DFT results

Formula & Symmetry & Case & Functional & Remark & Result \\
\hline
β-Si$_3$N$_4$ & - & As replacing Si, net spin 1 μB at charge 0 and 0 μB at charge -1, in a metastable form at charge 0 & DD-r²SCAN & it has rearranged away from the named sites; one charge is never the lowest (negative U); from an extrapolated curve; such barriers missed their lab check, and real ones can be far lower & classical capture barrier from the configuration-coordinate curves (hole capture at charge -1) 0.64 eV \\
α-quartz SiO$_2$ & P3$_2$21 & Sn replacing Si neighboring a vacant O site, net spin 1 μB at charge -1 and 0 μB at charge -2 & DD-r²SCAN & the same atoms are lower as another defect; such barriers missed their lab check, and real ones can be far lower & classical capture barrier from the configuration-coordinate curves (electron capture at charge -1) 0.00 eV; Marcus capture barrier (electron capture at charge -1) 0.00 eV \\
4H-SiC & - & Sc replacing Si, on the quasi-cubic site of Si, net spin 1 μB at charge 0 and 0 μB at charge -1 & r2SCAN & from an extrapolated curve; such barriers missed their lab check, and real ones can be far lower & classical capture barrier from the configuration-coordinate curves (hole capture at charge -1) 0.01 eV \\
monoclinic HfO$_2$ & - & Mo replacing Hf, net spin 1 μB at charge -3 and 0 μB at charge -4, in a metastable form at charge -3 & HISS & one charge is never the lowest (negative U); such barriers missed their lab check, and real ones can be far lower & classical capture barrier from the configuration-coordinate curves (electron capture at charge -3) 0.21 eV; Marcus capture barrier (electron capture at charge -3) 0.20 eV \\
wurtzite GaN & P63mc & Li on Ga's site next to a vacancy of N, net spin 1 μB at charge 0 and 0 μB at charge -1, in a metastable form at charge -1 & HISS & one charge is never the lowest (negative U); such barriers missed their lab check, and real ones can be far lower & classical capture barrier from the configuration-coordinate curves (electron capture at charge 0) 0.38 eV; Marcus capture barrier (electron capture at charge 0) 0.38 eV; Marcus capture barrier (hole capture at charge -1) 0.09 eV \\
monoclinic InGaZnO$_4$ & P2/m & vacant O site, with its cations ordered, on the O site with 3 In + 1 Zn neighbours at a mean 2.12 Å, net spin 0 μB at charge +2 and 1 μB at charge +1, in a metastable form at charge +2 & HSE06 & one charge is never the lowest (negative U); such barriers missed their lab check, and real ones can be far lower & classical capture barrier from the configuration-coordinate curves (hole capture at charge +1) 1.08 eV \\
diamond cubic Si & Fd$\bar{3}$m & substitutional As neighboring substitutional C, net spin 0 μB at charge +1 and 1 μB at charge 0 & r2SCAN & the pair isn't bound at some charges; from an extrapolated curve; such barriers missed their lab check, and real ones can be far lower & classical capture barrier from the configuration-coordinate curves (electron capture at charge +1) 0.00 eV; Marcus capture barrier (electron capture at charge +1) 0.00 eV; Marcus capture barrier (hole capture at charge 0) 0.01 eV \\